With MACE-MPA-0 (machine-learned potential), we obtain for ZnCd4SSe4 (R3m, no. 160) a formation energy of -0.64 eV per atom.